1. Mo4Cr (I4/m), (110) surface, 9.7 Å film: HSE06 work function 3.95 eV
2. YScIr (P31m): r2SCAN density of states within about 0.4 eV of the Fermi level 0.981 states/eV per atom
3. Ga6NP3As2 (P1): HSE06 calculated gap between filled and empty levels 0.070 eV
4. Zr3MoSi2 (Pmc21), neutral Zr vacancy (site 3 of 3), 24-atom cell: HISS density of states within about 0.4 eV of the Fermi level 0.553 states/eV per atom
5. Ca2PtO4(100) (Pbam), t_film = 8.6 Å: r2SCAN+rVV10 electron affinity 3.85 eV
6. Nb2Ir9Rh (P4/mmm), Au substituting for Ir (site 2 of 4), 5.56% Au: PBEsol density of states within about 0.4 eV of the Fermi level 0.816 states/eV per atom
7. Sc5Te3 (P-31m), substitutional Lu on the Sc site (5-fold site), on 1 of 30 sublattice sites: TM (remark: doubtful: it includes the strain energy of another functional's geometry) substitution energy 0.08 eV
8. SnSTe(110) (Imma), t_film = 11.1 Å: r2SCAN (remark: doubtful: this method may have relaxed the cell to another structure than the given one) ionization potential 5.79 eV